Computed values

With r2SCAN, we obtain for a Zn atom (bonded to 4 O; 3.87 Å from the defect) at an O vacancy holding one H (charge -1; as H on metal; the missing O was bonded to 1 In and 2 Ga; nearest metals Ga at 1.5 Å, Zn at 1.6 Å, Zn at 2.3 Å, Ga at 2.5 Å and Ga at 3.0 Å) in amorphous InGaZnO₄ (a-InGaZnO₄) (remark: not checked against measurements; a learned potential made the glass; metals trap two of the electrons, and in HSE06 such forms are almost never as stable as charge +1; without the cell's charged background, about 0.2 eV higher per unit of positive charge; with the core hole its sign may differ) a ΔE_B(Zn 1s, initial state) with respect to the pristine-film Zn average of 0.14 eV and a Zn 1s BE shift (initial state only, same atom, defective minus pristine) of 0.05 eV.